Compound, Space group, Functional, Result
Cl6 Co1 Na1 Y1, P3̄1c, HSE06 hybrid DFT, largest sphere-integrated Co moment magnitude 2.70 μ_B
Ce1 Cl6 In2 Li1, C2/m, HSE06 hybrid DFT, largest sphere-integrated Ce moment magnitude 0.98 μ_B
Cl8 Fe2 Mn1, C2/m, HSE06 hybrid DFT, largest sphere-integrated Mn moment magnitude 4.46 μ_B; largest sphere-integrated Fe moment magnitude 3.88 μ_B; largest sphere-integrated Cl moment magnitude 0.20 μ_B
Ca1 Fe7 Mn1 O24 Sr7, R3m, HSE06 hybrid DFT, largest sphere-integrated Fe moment magnitude 3.61 μ_B; largest sphere-integrated Mn moment magnitude 2.86 μ_B